{"formula": "YGaAl4N6", "sg": "Cm", "case": "on the lattice of ScGaAl4N6", "xc": "hybrid DFT (HSE06)", "calculated band gap [eV]": 4.34}